Calculated properties

We ran RPA on RPBE's orbitals, for r2SCAN's lowest face on MgZnS2 in P-4m2 and found that its surface energy by the RPA is 0.65 J/m².

When HfZr₇AgAl₂Pb₄N₄ in Pm is calculated with DFT (r2SCAN), the net magnetic moment is 0.00 μB per atom.

When HfCu₂Si₂ in I4/mmm (temperature: 1600) is calculated with PET-MAD, by classical dynamics, the mean linear thermal expansion from 300 K to 1600 K in dynamics under a universal potential is 16.5 10⁻⁶/K.

When Ba4La12Ni16Sn29Sb3 in Cmm2 is calculated with DFT (r2SCAN), the density is 7.47 g/cm³, the energy above competing phases is 31 meV/atom, the cohesive energy is 4.29 eV/atom and the states at Fermi level is 0.45 per eV per atom.

We ran r2SCAN+rVV10 on CO₂ in R-3c and found that its net magnetic moment is 0.00 μB per atom.

When the InSnTaS₆(11-23) surface in P312 is calculated with DFT (r2SCAN) (remark: perhaps lowered by a distortion), the surface energy is 0.14 J/m².

We ran DFT (r2SCAN) on a neutral missing O atom in Ba₃SrHf₄O₁₂ in Im-3m (O-rich) and found that its formation energy is 7.09 eV.

We ran r2SCAN+rVV10 on gudmundite (FeSbS) and found that its shear modulus is 108 GPa and its Young's modulus is 255 GPa.